Formula; Case; Functional; Remark; Segregation energy from the film's middle (negative if favorable) [eV per Sm]
a free-standing (-111) film of 6 cation layers cut from monoclinic (P21/c) HfO2; bare, doped with 2 Sm for Hf and 1 O vacancy per 44 Å² cell, dopants in the second cation layer; r²SCAN+rVV10; this method missed its lab check; -0.364